Computed values

[DFT (r2SCAN)] Ge1 Pb2 Sn2 (space group Imm2, orthorhombic): density of states within about 0.2 eV of the Fermi energy = 0.179 states/eV per atom
[DFT-PBEsol] C1 Cs1 N1 S1 (space group Pnma, orthorhombic), -1% (001) biaxial strain: average electron effective mass = 0.92 mₑ
[PET-OMat-S (machine-learned potential)] Bi2 Sr1 V1 (space group I4/mmm, tetragonal): mean atomic volume = 30.5 A^3/atom
[DFT (r2SCAN)] ordered Zr0.75Ti0.25Si (space group Pm, monoclinic): mean atomic volume = 17.0 A^3/atom